Crystal  Theory  Remark  Result
the reaction cyclo[C(CH3)CH2CH2CH2CH2CH2]* → cyclo[C(CH3)CH2CH2CH2CH2CH]* + H* on Mo(110)  harmonic transition-state theory on r2SCAN+rVV10//rev-vdW-DF2  the same calculation in rev-vdW-DF2 missed its lab check on barriers  log10 kf(200 °C) in s⁻¹ 11.9; log10 kf(300 °C) in s⁻¹ 12.1; log10 kf(400 °C) in s⁻¹ 12.3; log10 of the reverse rate constant in s⁻¹ at 300 °C, per site at unit coverages 3.9
surface reaction CHOH_ads → CH_ads + OH_ads on Al3Ti(110), Al termination  harmonic transition-state theory on RPBE//rev-vdW-DF2  -  log10 kf(200 °C) in s⁻¹ 12.9; log10 kf(300 °C) in s⁻¹ 12.9; log10 kf(400 °C) in s⁻¹ 12.9; log10 of the reverse rate constant in s⁻¹ at 300 °C, per site at unit coverages -3.3
cyclo[C(C(CH)(CH2))CCHC(CH3)CHCH]* → cyclo[C(C(CH)(CH2))CCHC(CH2)CHCH]* + H* on Ru(10-15)  harmonic transition-state theory on r2SCAN+rVV10//rev-vdW-DF2  the same calculation in rev-vdW-DF2 missed its lab check on barriers  log10 kf(200 °C) in s⁻¹ 7.7; log10 kf(300 °C) in s⁻¹ 8.6; log10 kf(400 °C) in s⁻¹ 9.2; log10 of the reverse rate constant in s⁻¹ at 300 °C, per site at unit coverages 3.2
elementary step cyclo[CH2CH2CH2CH2CH2CH2CH2CH2]* ⟶ cyclo[CH2CH2CH2CH2CH2CH2CH2CH]* + H* on the Al-terminated (001) facet of θ-phase CuAl2  harmonic transition-state theory on RPBE//rev-vdW-DF2  the reactant is unbound in this method, so this means little  log10 kf(200 °C) in s⁻¹ -3.8; log10 kf(300 °C) in s⁻¹ -1.0; log10 kf(400 °C) in s⁻¹ 1.0